Computed values

## α-cristobalite SiO2(101) with 4.9 single silanols per nm², band of the rock of CH2 bonded to C and N (mixed with the rock of CH3 bonded to C; 2 modes per cell) at the reacting site after the step O-H* + SiMe3(NEt2) → O-SiMe2(NEt2)* + CH4, 1.6 nm² cell
rev-vdW-DF2 results
remark: not checked against measurements; the product may have lower forms
integrated IR absorption intensity per cell, polarised along the surface normal: 1.4 km/mol

## H/Si(110) (H-capped everywhere but the reacting site), band of the bend of SiH bonded to three Si (2 modes per cell) beside the reacting site before the step SbH3(g) → SbH2* + H* (at two bonded surface atoms (bare Si and bare Si)), cell area 1.3 nm²
PBEsol results
remark: not checked against measurements
integrated IR absorption intensity per cell, polarised along the surface normal: 0.8 km/mol